Simulation summary

Q: What does DFT (r2SCAN) give for monoclinic SnY4Te4 (space group C2/m, no. 12)?
A: The formation energy is -1.5 eV atom⁻¹.

Task: estimate the r2SCAN+D3(BJ) result for triclinic C16H11ClO (space group P1, no. 1) ([010] axis strained uniaxially by +0.75%).
Answer: maximum first-shell bond length around oxygen 1.226 Å and mean transverse normal strain -0.384 %

Q: What does DFT (r2SCAN) give for tetragonal Ag3Ni12Fe (space group P4/mmm, no. 123)?
A: The density of states within about 0.4 eV of the Fermi energy is 0.963 states/eV per atom, the spin polarisation in the vicinity of the Fermi level is -68.38 % and the largest on-site spin moment is 3.098 μB.

Task: estimate the optB88-vdW result for AgPbSeF (space group P4/nmm).
Answer: volume 21 Å3/atom